* the gas-phase ion-pair formation e⁻ + TiCp2Cl → TiCp2⁺ + Cl⁻ + e⁻: ωB97M-V//ωB97X-D3(BJ) (remark: not checked against measurements) 0 K thermochemical threshold energy 6.48 eV
* a-InGaZnO (In:Ga:Zn = 4:2:3), In atom (bonded to 5 O at 2.05 to 2.23 Å), defect-free, quenched sample 4: r2SCAN with semicore states (remark: such values missed their lab check, which had only other elements; a learned potential made the glass) ¹¹⁵In nuclear quadrupole coupling constant (C_Q) -300 MHz
* Mo(HBr)(NH)Br2 adsorbed on the Mo/N-terminated (001) surface of β-Mo2N: RPBE//rev-vdW-DF2 (remark: the same calculation in rev-vdW-DF2 missed its lab check; some starts fell apart, so it may be short-lived) energy of formation from Mo(s), HBr(g), NH3(g) and H2(g) -1.95 eV
* single Cu adatom on the Cu_0.75Pb_0.25 surface alloy on Cu(100) (alloyed in the top layer only): RPBE (remark: not checked against measurements; the adatom is metastable, as it's lower once it enters or rearranges the surface; the added element's arrangement is assumed) hopping barrier along the easiest diffusion direction 0.356 eV, activation energy for adatom exchange with a surface atom 0.240 eV
* Si3Ge:P (host space group P-4m2, [P] = 1.9×10²⁰ cm⁻³, 1.56% of Ge sites), ordered alloy, periodic array of neutral dopants, at the undoped r2SCAN lattice, no spin-orbit coupling: DFT (r2SCAN) (remark: not checked against measurements) EF relative to the CB edge (undoped host, rigid bands, equal number of added electrons) 0.226 eV, density of states at the Fermi energy for a rigid-band model of the pristine host with equal electron density 2.1e+21 per eV per cm³
* gas-phase DEA reaction AsFBr + e⁻ → AsBr⁻ + F: PBE0-D3(BJ)//ωB97X-D3(BJ) (remark: not checked against measurements) 0 K thermochemical threshold energy 2.91 eV
* a-Si3N4 surface bearing 4.3 NH2 groups and 4.3 NH groups per nm², reaction N-H* + MoCl5 → N-MoCl4* + HCl at a full inhibitor layer of trichloro(propyl)silane (bound by Si(nPr)Cl3 + H* → SiC3H7Cl2* + HCl; 2.6 per nm²), less one molecule per cell,, 1.16 nm² cell, gas at 10 Pa: transition-state theory on HSE06-D3(BJ)//r2SCAN+rVV10 (remark: not checked against measurements; from a constrained structure, not a true saddle; its edge-sharing tetrahedra may be unusually reactive; one patch of a glass that a learned potential made; the separated products may be too high; the slab has a lower form; with estimated vibrations) log10 of net reaction events per site per second at 250 °C, disregarding competing reactions -4.0, log10 of net reaction events per site per second at 400 °C, disregarding competing reactions -3.5, log10 of net reaction events per site per second at 550 °C, disregarding competing reactions -3.2
* α-GaN, Li(Ga)–O(N), in its lowest form at each charge: DD-r2SCAN (remark: not checked against measurements) algebraically smallest eigenvalue of Pij, the elastic dipole tensor, in the +1 charge state with EF at the valence-band edge (positive if the crystal expands) 0.5 eV, middle principal elastic dipole moment at charge +1, Fermi level at VBM (sign convention: positive expands the crystal) 4.1 eV, maximum principal elastic dipole, charge +1, EF − E_VBM = 0 (positive for expansion) 8.3 eV
* the gas-phase dissociative ionization e⁻ + ZnEtF → ZnF⁺ + C2H5 + 2 e⁻: B2GP-PLYP-D3(BJ)//ωB97X-D3(BJ) (remark: not checked against measurements) 0 K thermochemical threshold energy 12.38 eV
* FeSi-type PdGa, r2SCAN structure: PBEsol + Boltzmann transport with a constant mean free path (remark: the same calculation in r2SCAN missed its lab check) apparent Hall density at T = 295 K based on the magnitude of the average RH 0.993 ×10²² cm⁻³, Hall mobility μH at 295 K per nanometer of mean free path 3.82 cm2/V·s
* AlN (space group P6_3mc), ordered substitutional alloy with Mg occupying 1/8 of the Al sites, wurtzite structure, neutral Al7MgN8 cell of symmetry P3m1, in shear on (10-10) along [-12-10], other stresses relaxed: DFT (r2SCAN) (remark: on a k-mesh that may miss the band edges) computed bandgap Eg under 0% shear deformation (lowest empty minus highest filled level, zero when the guest atom adds free electrons or holes) 0.00 eV, computed bandgap Eg under 1.4% shear deformation (lowest empty minus highest filled level, zero when the guest atom adds free electrons or holes) 0.00 eV, computed bandgap Eg under 3.5% shear deformation (lowest empty minus highest filled level, zero when the guest atom adds free electrons or holes) 0.00 eV, computed bandgap Eg under 7% shear deformation (lowest empty minus highest filled level, zero when the guest atom adds free electrons or holes) 0.00 eV, computed bandgap Eg under 10.5% shear deformation (lowest empty minus highest filled level, zero when the guest atom adds free electrons or holes) 0.00 eV, computed bandgap Eg under 14% shear deformation (lowest empty minus highest filled level, zero when the guest atom adds free electrons or holes) 0.00 eV
* a-In-Ga-O (cation ratio In:Ga = 2:1), In atom (bonded to 5 O; to 6 O without the defect; 3.60 Å from the defect) at an O vacancy (charge +2; the missing O was bonded to 1 In and 2 Ga; nearest metals Ga at 2.1 Å, In at 2.4 Å, Ga at 2.6 Å, In at 3.3 Å and In at 3.3 Å): HSE06 on r2SCAN geometries (remark: such values missed their lab check, which had only other elements; a learned potential made the glass) ¹¹⁵In nuclear quadrupole coupling constant (C_Q) -377 MHz
* the transition state of the gas-phase reaction Al(CH3)3 + SiCl(OSiH3)3 → Al(CH3)2Cl + Si(CH3)(OSiH3)3, singlet path; second reactant: a molecular model of a chloride; surface modeled: silica: ωB97X-D3(BJ) length of the developing silicon–carbon bond 2.25 Å, Mayer bond order of the forming Si-C bond 0.52
* α-cristobalite SiO2(101) terminated by 4.9 non-geminal single silanol groups per nm², reaction B-O-H* + HfCl4 → B-O-HfCl3* + HCl (next cycle's ligand exchange; following O-H* + BCl3 → O-BCl2* + HCl and then O-BCl2* + H2O → O-BCl(OH)* + HCl and then O-BCl(OH)* + H2O → O-B(OH)2* + HCl; the grafted B is bonded to one O of the surface), 1.63 nm² cell: rev-vdW-DF2//r2SCAN+rVV10 (remark: r2SCAN+rVV10 missed its lab check on barriers) activation energy with respect to the adsorbed reactant 0.62 eV, TS energy vs. separated reactants -0.23 eV, reverse barrier height with respect to the products in their adsorbed state 0.27 eV, overall energy barrier including desorption (largest rise from any state to a later one) 0.83 eV
* bare Mo(110), reaction MoO2Cl2 → MoO2Cl* + Cl* at a full inhibitor layer of 2,2,6,6-tetramethyl-3,5-heptanedione (enol) (bound by Hthd → C11H19O2* + ½ H2; 1.3 per nm²), 1.54 nm² cell, gas at 10 Pa: transition-state theory on r2SCAN+rVV10 (remark: not checked against measurements; an upper limit; with estimated vibrations) decadic logarithm of the reaction probability per incident molecule at 400 °C 0.0
* the gas-phase protolysis Rh(Me-amd)(CO)2 + HI → RhI(CO)2 + HMe-amd, HMe-amd: N,N'-dimethylacetamidine, Me-amd: N,N'-dimethylacetamidinate: collision-limit rate theory on PW6B95-D3(BJ)//ωB97X-D3(BJ) (remark: the same calculation in ωB97M-V missed its lab check on rates; no saddle was found, and the real rate may be far lower; the pair may be trapped as a complex) log10 of an upper limit on the rate constant (cm³ molecule⁻¹ s⁻¹) at 100 °C in the high-pressure limit -9.7, log10 of an upper limit on the rate constant (cm³ molecule⁻¹ s⁻¹) at 200 °C in the high-pressure limit -9.6, log10 of an upper limit on the rate constant (cm³ molecule⁻¹ s⁻¹) at 300 °C in the high-pressure limit -9.5, log10 of an upper limit on the rate constant (cm³ molecule⁻¹ s⁻¹) at 400 °C in the high-pressure limit -9.5